LaY2O4I (No. 123) was studied in DFT-r2SCAN, where its formation energy per atom equals -3.49 eV/atom.
Within MACE-MPA-0 (machine-learned potential), Y6CP2S3 (C2/m) is found to have a formation energy per atom of -1.70 eV/atom.
Within DFT-r2SCAN, PS3F (No. 7) (remark: doubtful: it includes the strain energy of another functional's geometry) is found to have a formation energy per atom of -0.73 eV/atom.
Within DFT-PBEsol, BaInO3 (No. 221) is found to have a formation energy per atom of -1.85 eV/atom.
Ru3Ir2Ni2 (No. 166) was studied in DFT-r2SCAN, where its formation energy per atom equals 0.12 eV/atom.
LiSeO4 (No. 2) was studied in DFT-r2SCAN, where its formation energy per atom equals -1.02 eV/atom.
Within DFT-PBEsol, Sn5Se6 (C2/m) is found to have a formation energy per atom of -0.41 eV/atom.
Within DFT-PBEsol, Ba2Ru2O7 (No. 227) is found to have a formation energy per atom of -1.66 eV/atom.
Within DFT-PBEsol, LuBiAl2O6 (No. 123) is found to have a formation energy per atom of -2.63 eV/atom.
Ti2CoSi2 (No. 127) was studied in DFT-HSE06, where its formation energy per atom equals -0.70 eV/atom.
Within r2SCAN+SOC, Zr4AsSe5 (No. 12) (remark: doubtful: it includes the strain energy of another functional's geometry) is found to have a formation energy per atom of -1.51 eV/atom.
Ti5NbNi6 (No. 71) was studied in rVV10 (remark: doubtful: it includes the strain energy of another functional's geometry), where its formation energy per atom equals -0.35 eV/atom.
Within DFT-HSE06, Ag4Zn5Al (No. 123) (remark: doubtful: it includes the strain energy of another functional's geometry) is found to have a formation energy per atom of -0.02 eV/atom.
Within MS0, In2Ga2BAs5 (R3m) (remark: doubtful: it includes the strain energy of another functional's geometry) is found to have a formation energy per atom of -0.07 eV/atom.
TaMoReSe6 (Cm) was studied in r2SCAN+D3(BJ), where its formation energy per atom equals -0.73 eV/atom.
Within DFT (LDA), ordered In0.8Ga0.2N (No. 87) (remark: doubtful: it includes the strain energy of another functional's geometry) is found to have a formation energy per atom of -0.22 eV/atom.
WSn3S2Se6 (No. 156) was studied in DFT-HSE06 (remark: doubtful: it includes the strain energy of another functional's geometry), where its formation energy per atom equals -0.14 eV/atom.
Ca8Co (No. 225) was studied in DFT (LDA), where its formation energy per atom equals 0.04 eV/atom.
Within DFT-r2SCAN, Ga3Al2N2Sb3 (No. 8) is found to have a formation energy per atom of -0.18 eV/atom.
Within DFT (LDA), ZrTiN2 (C2) (remark: doubtful: it includes the strain energy of another functional's geometry) is found to have a formation energy per atom of -2.35 eV/atom.
Within RPA@r2SCAN, NbW (No. 65) is found to have a formation energy per atom of -0.03 eV/atom.
Within DFT-HSE06, Rb3NbO4 (No. 121) is found to have a formation energy per atom of -2.23 eV/atom.
Zr2Pd2InP (No. 122) was studied in mBEEF, where its formation energy per atom equals -0.83 eV/atom.
Sr4GeTeSe4 (No. 87) was studied in DFT-PBEsol, where its formation energy per atom equals -1.59 eV/atom.